First-principles data

Within rev-vdW-DF2, scission of surface-bound Ir(CO)2 into surface-bound Ir(CO) and CO on Ir(211) is found to have a d_TS(Ir-C), breaking bond of 2.37 Å, a rigid-slab imaginary frequency at the first-order saddle point, given as a positive number of 175 cm-1, a q_ads(TS), net Bader charge of -0.16 e and a zero-point energy correction to the forward activation energy of -0.01 eV.